Calculated properties

According to r²SCAN, hexagonal P3TeY4 (space group P63/mmc, hexagonal) has a colour CIELAB (L*) of 63, a colour CIELAB (a*) of -1, a colour CIELAB (b*) of -6 and a colour CIELAB (C*) of 6.